First-principles data

formula  system  functional  remark  result
α-cristobalite SiO2(101) with 4.9 single silanols per nm²  band of the bend of OH bonded to Si (mixed with the Si-O stretch of OH bonded to Si; 2 modes per cell) at the reacting site after the step O-H* + SiH3(NiPr2) → O-SiH3* + HNiPr2, 1.6 nm² cell  r2SCAN+rVV10  not checked against measurements; the product may have lower forms  infrared intensity (per cell, field normal to the surface) 150 km/mol
clean Si(111)-(2×2) adatom surface  band of the antisymmetric Si-Cl stretch of Cl bonded to Si (one mode per cell) at the reacting site after the step SiH2Cl2(g) → SiHCl2* + H* (at an adatom and the nearest rest atom (bare Si and bare Si)), A_cell = 1.5 nm²  PBEsol  not checked against measurements; the product may have lower forms  infrared intensity (per cell, field normal to the surface) 0.5 km/mol
a-Si3N4 surface model with NH2 and NH terminations (areal densities of 4.3 and 4.3 nm⁻², respectively)  band of the antisymmetric N-H stretch of NH2 bonded to Si (the higher in wavenumber of 2 such; one mode per cell) at the reacting site before the step N-H* + SiMe3(NMe2) → N-SiMe3* + HNMe2, A_cell = 1.2 nm²  PBEsol  not checked against measurements; one small patch, and a learned potential made the glass; rough, from few k-points  infrared intensity (per cell, summed over both in-plane directions) 73 km/mol
a-InGaZnO4 terminated by OH at an areal density of 6.9 nm⁻²  band of the Hf-O stretch of O bonded to Hf and In (mixed with the In-O stretch of O bonded to Hf and In; one mode per cell) at the reacting site after the step O-H* + O-HfCl3* → (O)2HfCl2* + HCl (earlier: HfCl4 binds at O-H and loses Cl as HCl), A_cell = 1.2 nm²  r2SCAN+rVV10  not checked against measurements; one small patch, and a learned potential made the glass; the product may have lower forms  infrared intensity (per cell, field normal to the surface) 130 km/mol